Simulation summary

Within r2SCAN+rVV10, a neutral Ni-on-B antisite in CaLaPt2Ni6B2 [P6/mmm] (36-atom cell, from the pure elements) is found to have a defect formation enthalpy ΔH$_{f}$ of 3.2 eV.

Neutral antisite Al on the Ru sublattice (AlRu) in Al$_{4}$CuRu [I4/mmm] (vs. pure elements, 24 atoms/cell) was studied in vdW-DF-cx (remark: doubtful: it includes the strain energy of another functional's geometry), where its defect formation enthalpy ΔH$_{f}$ equals 2.5 eV.

Within r2SCAN+SOC, a neutral vacancy on the Zn sublattice (VZn) (next to 3 S and 1 Te) in Zn$_{3}$HgSTe$_{3}$ [P3m1] (vs. pure elements, 32 atoms/cell) (remark: doubtful: it includes the strain energy of another functional's geometry) is found to have a defect formation enthalpy ΔH$_{f}$ of 1.9 eV.

Within LDA, a neutral C vacancy (next to 3 Mo and 1 Si) in MoSi2C3 [P63mc] (48-atom cell, from the pure elements) (remark: doubtful: it includes the strain energy of another functional's geometry) is found to have a defect formation enthalpy ΔH$_{f}$ of 1.1 eV.